compound & space group & case & theory & remark & result \\
\hline
hafnia & P2₁/c, monoclinic & baddeleyite-type, a < b < c setting, β = 100°, fully relaxed uniaxial tension in the [100] direction & HSE06 on r2SCAN geometries & on a coarse k-mesh that may miss the band edges & energy gap Eg at the strain of maximum r2SCAN stress 5.00 eV \\
gaseous ZnEt(OMe) & - & name: ethyl(methoxo)zinc & PBE0-D3(BJ)//ωB97X-D3(BJ) & not checked against measurements; the ion is at best metastable & EA_adiab -0.06 eV; anion vertical electron detachment energy (VEDE) 0.76 eV \\